Computed values

According to transition-state theory on optB88-vdW//r²SCAN+rVV10, Mo(CO)6 adsorbed on a full inhibitor layer of benzaldehyde (bound by benzaldehyde → C7H5O* + ½ H2; 2.0 per nm²), less one molecule per cell, on clean tungsten (110) surface (1.48 nm² cell) (remark: not checked against measurements; the adsorbed molecule has taken so much charge that it has all but reacted; with estimated vibrations) has a molecular desorption activation energy from the local Arrhenius slope at 250 °C of 4.46 eV, a log10 of the molecular desorption rate constant in s⁻¹ at 150 °C of -33.6, a log10 of the molecular desorption rate constant in s⁻¹ at 250 °C of -23.4 and a log10 of the molecular desorption rate constant in s⁻¹ at 350 °C of -16.6.

According to transition-state theory on optB88-vdW//r²SCAN+rVV10, MoCl5 adsorbed on AlN(0001), with NH2 on three in four of the top Al atoms and NH3 on the rest (1.00 nm² cell) (remark: not checked against measurements; includes a surface proton's move; the polar slab has an unscreened field) has a molecular desorption activation energy from the local Arrhenius slope at 250 °C of 1.14 eV, a log10 of the molecular desorption rate constant in s⁻¹ at 150 °C of 6.0, a log10 of the molecular desorption rate constant in s⁻¹ at 250 °C of 8.6, a log10 of the molecular desorption rate constant in s⁻¹ at 350 °C of 10.3 and a log10 of the molecular desorption rate constant in s⁻¹ at 450 °C of 11.6.

According to transition-state theory on rev-vdW-DF2//r²SCAN+rVV10, (cyclopentadienyl)indium adsorbed on clean molybdenum (110) surface (1.12 nm² cell) (remark: this method missed its lab check on desorption; the adsorbed molecule has a nearly broken bond) has a molecular desorption activation energy from the local Arrhenius slope at 250 °C of 2.34 eV, a log10 of the molecular desorption rate constant in s⁻¹ at 150 °C of -10.8, a log10 of the molecular desorption rate constant in s⁻¹ at 250 °C of -5.5, a log10 of the molecular desorption rate constant in s⁻¹ at 350 °C of -1.8 and a log10 of the molecular desorption rate constant in s⁻¹ at 450 °C of 0.7.

At the transition-state theory on ωB97M-V//r²SCAN+rVV10 level, Mo(CO)6 adsorbed on a full inhibitor layer of 2,2,6,6-tetramethyl-3,5-heptanedione (enol) (bound by Hthd + OH* → C11H19O2* + H2O; 1.8 per nm²), less one molecule per cell, on amorphous Al2O3 with 7.2 OH per nm² (1.11 nm² cell) (remark: not checked against measurements; one patch of a glass that a learned potential made; the slab has a lower form; with estimated vibrations) shows a molecular desorption activation energy from the local Arrhenius slope at 250 °C of 0.69 eV, a log10 of the molecular desorption rate constant in s⁻¹ at 150 °C of 8.2, a log10 of the molecular desorption rate constant in s⁻¹ at 250 °C of 9.8 and a log10 of the molecular desorption rate constant in s⁻¹ at 350 °C of 10.9.

At the transition-state theory on optB88-vdW//r²SCAN+rVV10 level, (cyclopentadienyl)tris(dimethylamido)hafnium adsorbed on a full inhibitor layer of butyl(dimethylamino)dimethylsilane (bound by SiMe2(nBu)(NMe2) + H* → SiC6H15* + C2H7N; 2.1 per nm²), less one molecule per cell, on amorphous SiO2 with 4.1 OH/nm² (1.45 nm² cell) (remark: not checked against measurements; one patch of a glass that a learned potential made; the slab has a lower form; with estimated vibrations) shows a molecular desorption activation energy from the local Arrhenius slope at 250 °C of 1.23 eV, a log10 of the molecular desorption rate constant in s⁻¹ at 150 °C of 4.4, a log10 of the molecular desorption rate constant in s⁻¹ at 250 °C of 7.3 and a log10 of the molecular desorption rate constant in s⁻¹ at 350 °C of 9.1.

According to transition-state theory on r²SCAN+rVV10, (ethylcyclopentadienyl)(pyrrolyl)ruthenium adsorbed on a full inhibitor layer of bis(dimethylamino)dimethylsilane (bound by SiMe2(NMe2)2 → SiC6H17N2* + ½ H2; 1.9 per nm²) on clean ruthenium (0001) surface (1.57 nm² cell) (remark: not checked against measurements; it binds more strongly between the inhibitors; rates may be too high at low temperature; with estimated vibrations) has a molecular desorption activation energy from the local Arrhenius slope at 250 °C of 0.65 eV, a log10 of the desorption prefactor of the molecularly adsorbed species in s⁻¹ at 250 °C of 18.0, a log10 of the molecular desorption rate constant in s⁻¹ at 150 °C of 10.2, a log10 of the molecular desorption rate constant in s⁻¹ at 250 °C of 11.7 and a log10 of the molecular desorption rate constant in s⁻¹ at 350 °C of 12.7.

According to transition-state theory on rev-vdW-DF2//r²SCAN+rVV10, MoOCl4 adsorbed on non-crystalline RuO2 skin on Ru(0001) carrying 3.8 OH groups per nm² (native oxide of ruthenium, modelled) (1.57 nm² cell) (remark: not checked against measurements; includes a rearrangement of the surface; its electronic state is in doubt; one patch of a glass that a learned potential made; with estimated vibrations) has a molecular desorption activation energy from the local Arrhenius slope at 250 °C of 1.93 eV, a log10 of the molecular desorption rate constant in s⁻¹ at 150 °C of -4.6, a log10 of the molecular desorption rate constant in s⁻¹ at 250 °C of -0.2, a log10 of the molecular desorption rate constant in s⁻¹ at 350 °C of 2.8 and a log10 of the molecular desorption rate constant in s⁻¹ at 450 °C of 4.9.

At the transition-state theory on HSE06-D3(BJ)//r²SCAN+rVV10 level, HfCl4 adsorbed on a full inhibitor layer of hexanethiol (bound by HexSH + OH* → C6H13S* + H2O; 4.2 per nm²), less one molecule per cell, on amorphous HfO2 with 6.7 OH/nm² (1.19 nm² cell) (remark: not checked against measurements; one patch of a glass that a learned potential made; with estimated vibrations) shows a molecular desorption activation energy from the local Arrhenius slope at 250 °C of 2.11 eV, a log10 of the molecular desorption rate constant in s⁻¹ at 150 °C of -7.4, a log10 of the molecular desorption rate constant in s⁻¹ at 250 °C of -2.6 and a log10 of the molecular desorption rate constant in s⁻¹ at 350 °C of 0.7.

At the transition-state theory on ωB97M-V//r²SCAN+rVV10 level, Hf(NO3)4 adsorbed on amorphous Ta2O5 with 4.7 OH/nm² (1.27 nm² cell) (remark: not checked against measurements; one patch of a glass that a learned potential made; the slab has a lower form) shows a molecular desorption activation energy from the local Arrhenius slope at 250 °C of 2.49 eV, a log10 of the molecular desorption rate constant in s⁻¹ at 150 °C of -9.2, a log10 of the molecular desorption rate constant in s⁻¹ at 250 °C of -3.5, a log10 of the molecular desorption rate constant in s⁻¹ at 350 °C of 0.3 and a log10 of the molecular desorption rate constant in s⁻¹ at 450 °C of 3.1.

According to transition-state theory on rev-vdW-DF2//r²SCAN+rVV10, MoO2Cl2 adsorbed on a full inhibitor layer of trimethoxy(phenyl)silane (bound by SiPh(OMe)3 → SiC8H11O2* + CH3O*; 1.1 per nm²) on clean (100)-oriented TiN surface (1.78 nm² cell) (remark: not checked against measurements; its electronic state is in doubt; with estimated vibrations) has a molecular desorption activation energy from the local Arrhenius slope at 400 °C of 4.38 eV, a log10 of the molecular desorption rate constant in s⁻¹ at 250 °C of -23.1, a log10 of the molecular desorption rate constant in s⁻¹ at 400 °C of -13.7 and a log10 of the molecular desorption rate constant in s⁻¹ at 550 °C of -7.7.

At the transition-state theory on rev-vdW-DF2//r²SCAN+rVV10 level, methoxo(methyl)bis(methylcyclopentadienyl)hafnium adsorbed on amorphous TiO2 with 4.1 OH/nm² (1.46 nm² cell) (remark: not checked against measurements; one patch of a glass that a learned potential made) shows a molecular desorption activation energy from the local Arrhenius slope at 250 °C of 1.17 eV, a log10 of the molecular desorption rate constant in s⁻¹ at 150 °C of 8.0, a log10 of the molecular desorption rate constant in s⁻¹ at 250 °C of 10.6 and a log10 of the molecular desorption rate constant in s⁻¹ at 350 °C of 12.4.

At the transition-state theory on r²SCAN+rVV10 level, MoO2Cl2 adsorbed on a full inhibitor layer of acetic acid (bound by AcOH + OH* → C2H3O2* + H2O; 4.5 per nm²), less one molecule per cell, on hydroxylated m-ZrO2(-111) slab carrying 4.5 bridging OH per nm² (1.33 nm² cell) (remark: not checked against measurements; with estimated vibrations) shows a molecular desorption activation energy from the local Arrhenius slope at 400 °C of 2.10 eV, a log10 of the desorption prefactor of the molecularly adsorbed species in s⁻¹ at 400 °C of 18.6, a log10 of the molecular desorption rate constant in s⁻¹ at 250 °C of -1.7, a log10 of the molecular desorption rate constant in s⁻¹ at 400 °C of 2.8 and a log10 of the molecular desorption rate constant in s⁻¹ at 550 °C of 5.7.

According to transition-state theory on r²SCAN+rVV10, Mo(CO)6 adsorbed on wurtzite CoO(0001) with 5.7 bridging OH per nm² (a model of native cobalt oxide) (1.40 nm² cell) (remark: not checked against measurements) has a molecular desorption activation energy from the local Arrhenius slope at 250 °C of 0.53 eV, a log10 of the desorption prefactor of the molecularly adsorbed species in s⁻¹ at 250 °C of 16.7, a log10 of the molecular desorption rate constant in s⁻¹ at 150 °C of 10.4, a log10 of the molecular desorption rate constant in s⁻¹ at 250 °C of 11.6, a log10 of the molecular desorption rate constant in s⁻¹ at 350 °C of 12.4 and a log10 of the molecular desorption rate constant in s⁻¹ at 450 °C of 13.0.

At the transition-state theory on rev-vdW-DF2//r²SCAN+rVV10 level, RuO4 adsorbed on a full inhibitor layer of butanethiol (bound by BuSH → C4H9S* + ½ H2; 6.1 per nm²), less one molecule per cell, on clean copper (111) surface (1.48 nm² cell) (remark: not checked against measurements; its electronic state is in doubt; with estimated vibrations) shows a molecular desorption activation energy from the local Arrhenius slope at 250 °C of 2.37 eV, a log10 of the molecular desorption rate constant in s⁻¹ at 150 °C of -11.2, a log10 of the molecular desorption rate constant in s⁻¹ at 250 °C of -5.8 and a log10 of the molecular desorption rate constant in s⁻¹ at 350 °C of -2.1.

According to transition-state theory on r²SCAN+rVV10, HfCl4 adsorbed on CoSi2(111) terminating in a Si-Co-Si sandwich layer, without adsorbates (1.10 nm² cell) (remark: not checked against measurements) has a molecular desorption activation energy from the local Arrhenius slope at 250 °C of 1.04 eV, a log10 of the desorption prefactor of the molecularly adsorbed species in s⁻¹ at 250 °C of 17.0, a log10 of the molecular desorption rate constant in s⁻¹ at 150 °C of 4.6, a log10 of the molecular desorption rate constant in s⁻¹ at 250 °C of 7.0, a log10 of the molecular desorption rate constant in s⁻¹ at 350 °C of 8.6 and a log10 of the molecular desorption rate constant in s⁻¹ at 450 °C of 9.7.

According to transition-state theory on optB88-vdW//r²SCAN+rVV10, (cyclopentadienyl)tris(dimethylamido)hafnium adsorbed on a full inhibitor layer of methanesulfonic acid (bound by MeSO3H + NH2* → CH3SO3* + NH3; 3.4 per nm²), less one molecule per cell, on amorphous Si3N4 with 4.3 NH2 and 4.3 NH per nm² (1.16 nm² cell) (remark: not checked against measurements; one patch of a glass that a learned potential made; the slab has a lower form; with estimated vibrations) has a molecular desorption activation energy from the local Arrhenius slope at 250 °C of 1.13 eV, a log10 of the molecular desorption rate constant in s⁻¹ at 150 °C of 5.7, a log10 of the molecular desorption rate constant in s⁻¹ at 250 °C of 8.2 and a log10 of the molecular desorption rate constant in s⁻¹ at 350 °C of 10.0.

At the transition-state theory on optB88-vdW//r²SCAN+rVV10 level, MoCl5 adsorbed on a full inhibitor layer of butylphosphonic acid (bound by BuPO3H2 + OH* → PC4H10O3* + H2O; 1.4 per nm²) on amorphous WO3, OH coverage 4.1 nm⁻² (native WOx model) (1.46 nm² cell) (remark: not checked against measurements; one patch of a glass that a learned potential made; with estimated vibrations) shows a molecular desorption activation energy from the local Arrhenius slope at 400 °C of 0.88 eV, a log10 of the molecular desorption rate constant in s⁻¹ at 250 °C of 8.8, a log10 of the molecular desorption rate constant in s⁻¹ at 400 °C of 10.7 and a log10 of the molecular desorption rate constant in s⁻¹ at 550 °C of 11.9.

According to transition-state theory on r²SCAN+rVV10, bis(ethylcyclopentadienyl)ruthenium adsorbed on a full inhibitor layer of (dimethylamino)trimethylsilane (bound by SiMe3(NMe2) → SiC5H14N* + ½ H2; 2.0 per nm²), less one molecule per cell, on clean cobalt (0001) surface (1.47 nm² cell) (remark: not checked against measurements; with estimated vibrations) has a molecular desorption activation energy from the local Arrhenius slope at 250 °C of 1.17 eV, a log10 of the desorption prefactor of the molecularly adsorbed species in s⁻¹ at 250 °C of 18.2, a log10 of the molecular desorption rate constant in s⁻¹ at 150 °C of 4.3, a log10 of the molecular desorption rate constant in s⁻¹ at 250 °C of 7.0 and a log10 of the molecular desorption rate constant in s⁻¹ at 350 °C of 8.8.

According to transition-state theory on rev-vdW-DF2//r²SCAN+rVV10, (dimethylamino)trimethylsilane adsorbed on hydroxylated hexagonal La2O3(0001) slab with a surface OH concentration of 10.0 nm⁻² (1.20 nm² cell) (remark: not checked against measurements; the slab has a lower form; the surface has many forms, and lower ones may exist) has a molecular desorption activation energy from the local Arrhenius slope at 250 °C of 0.56 eV, a log10 of the molecular desorption rate constant in s⁻¹ at 150 °C of 11.3 and a log10 of the molecular desorption rate constant in s⁻¹ at 250 °C of 12.6.

According to transition-state theory on rev-vdW-DF2//r²SCAN+rVV10, tris(acetylacetonato)ruthenium adsorbed on amorphous MoO3, OH coverage 4.1 nm⁻² (native MoOx model) (1.46 nm² cell) (remark: not checked against measurements; an electron probably moves on adsorption; one patch of a glass that a learned potential made; the adsorbed molecule is an ion) has a molecular desorption activation energy from the local Arrhenius slope at 250 °C of 1.40 eV, a log10 of the molecular desorption rate constant in s⁻¹ at 150 °C of 3.2, a log10 of the molecular desorption rate constant in s⁻¹ at 250 °C of 6.4, a log10 of the molecular desorption rate constant in s⁻¹ at 350 °C of 8.5 and a log10 of the molecular desorption rate constant in s⁻¹ at 450 °C of 10.0.

At the transition-state theory on optB88-vdW//r²SCAN+rVV10 level, HfCl4 adsorbed on amorphous InGaZnO4 with 6.9 OH/nm² (1.16 nm² cell) (remark: not checked against measurements; includes a rearrangement of the surface; one patch of a glass that a learned potential made; the adsorbed molecule has a nearly broken bond; the slab has a lower form) shows a molecular desorption activation energy from the local Arrhenius slope at 250 °C of 2.99 eV, a log10 of the molecular desorption rate constant in s⁻¹ at 150 °C of -16.9, a log10 of the molecular desorption rate constant in s⁻¹ at 250 °C of -10.1, a log10 of the molecular desorption rate constant in s⁻¹ at 350 °C of -5.5 and a log10 of the molecular desorption rate constant in s⁻¹ at 450 °C of -2.2.